Simulation summary

clean Cu(111), surface Cu atom (bonded to 9 Cu, and to In of the adsorbate; level with the adsorbate-free surface's top heavy atom; one of 3 alike) beside reacted InMe3 (split into CH3In (on Cu) and 2 × CH3 (on Cu)), areal coverage of 1.14 per square nanometer by r2SCAN+rVV10 (remark: other products may be lower) -> smallest bonded Cu–Cu distance 2.45 Å, d_max(Cu–Cu) 2.58 Å, Cu–In bond length to the adsorbate 2.54 Å
Mo_Ta defect 2.2 Å below the Ta(110) surface by RPBE on rescaled rev-vdW-DF2 geometries (remark: the same calculation in rev-vdW-DF2 missed its lab check on pure metals) -> energy to replace one tantalum atom with molybdenum using the elemental solids as reservoirs -0.30 eV, segregation energy relative to the equivalent site 4.6 Å below the surface (negative if this site is favored) 0.06 eV
interstitial Se inside the layer of free-standing Janus 2H-WSSe monolayer by rev-vdW-DF2 (remark: the same atoms are lower as another defect; not checked against measurements) -> binding energy of the free neutral atom to the sheet (positive if bound) -3.74 eV
Si* + MoF6* → SiF* + MoF5* on Si-terminated tetragonal MoSi2(112) by rev-vdW-DF2 (remark: this method puts whole depositions too far uphill; the surface itself rearranges) -> reaction energy for separately adsorbed reactants and products -0.57 eV
Si-Si bond scission (Si cluster model: Si(SiH3)(OH)2-SiH3, etchant: HF + H3O⁺, solvent: water), extra explicit H2O: 3, etchant: 1 mol/L, preassociated, mechanism: associative by LC-ωPBE-D3(BJ)/SMD//B3LYP-D4 (remark: this method missed its lab check; the change with temperature is unreliable) -> base-10 logarithm of the per-bond Eyring rate in s⁻¹ at 80 °C and a pre-associated etchant concentration of 1 mol L⁻¹ -5.2
wurtzite AlN with 8.33% Zn and 8.33% Sn on the cation sublattice, zero stress, one Al40Zn4Sn4N48 special quasirandom structure (SQS) by HSE06 -> ε_11^S (static, ⊥ c) 8.34, static k value along c at fixed strain 10.14
a single Ru adatom on Ru(0001) with Mo in a quarter of its top layer by transition-state theory on PBEsol with r2SCAN+rVV10's prefactor (remark: not checked against measurements; the added element's arrangement is assumed) -> single-path hopping rate in the most favorable direction at 25 °C 150 s⁻¹, single-path hopping rate in the most favorable direction at 100 °C 19000 s⁻¹, single-path hopping rate in the most favorable direction at 250 °C 4.6e+06 s⁻¹, single-path hopping rate in the most favorable direction at 400 °C 9.7e+07 s⁻¹
α-quartz SiO2 [P3221], Sn on Si's site next to a vacancy of O, charge +1, spin 1/2, about C1 symmetry, nucleus: O with 1 Si at 1.60 Å and 1 Sn at 1.94 Å, 1.94 Å from the atom with the most spin by DD-PBE0 on HSE06 geometries (remark: this charge is never the stable one) -> ¹⁷O A_iso -76.3 MHz, b(¹⁷O) in A∥ = a + 2b -11.8 MHz, eQV_zz/h at the ¹⁷O nucleus -6.03 MHz, N↑ − N↓ in the atom's Voronoi cell 0.072 electrons
low-density amorphous InGaZnO4 (4.75 g/cm³), O atom (bonded to 2 In and 1 Zn; 2.53 Å from the defect) at an O vacancy holding two H (charge 0; as two H on metals; the missing O was bonded to 2 In, 1 Ga and 1 Zn; nearest metals Zn at 2.0 Å, Ga at 2.4 Å, In at 2.5 Å, In at 2.5 Å and Ga at 3.3 Å) by LAK on r2SCAN geometries (remark: such values missed their lab check; a learned potential made the glass) -> C_Q (e²qQ/h) of ¹⁷O 5.22 MHz
Cd substituting for Ga in free-standing monolayer GaS by r2SCAN+rVV10 -> preferred charge state when the Fermi level lies at the middle of the band gap -1 e
hydroxylated α-Al2O3(0001), with 15.3 bridging OH per nm², band of the Al-O stretch of OH bonded to two Al (2 modes per cell) at the reacting site before the step O-H* + O-MoF5* → (O)2MoF4* + HF (earlier: MoF6 binds at O-H and loses F as HF), 1.4 nm² cell by r2SCAN+rVV10 (remark: such values missed their lab check in r2SCAN+rVV10; less sure, as it couples to atoms that were held) -> intensity-weighted harmonic frequency ΣI_iω_i/ΣI_i 701 cm-1
β-Si3N4(0001) covered with NH2 (6.0 nm⁻²) and NH (6.0 nm⁻²), band of the antisymmetric C-H stretch of CH3 bonded to N (the 3rd highest in wavenumber of 3 such; 4 modes per cell) at the reacting site after the step N-H* + HfCp(NMe2)3 → N-Hf(C5H5)(NMe2)2* + HNMe2, cell covering 1.5 square nanometres by rev-vdW-DF2 (remark: not checked against measurements; the product may have lower forms) -> per-cell infrared absorption intensity for light polarized normal to the surface 21 km/mol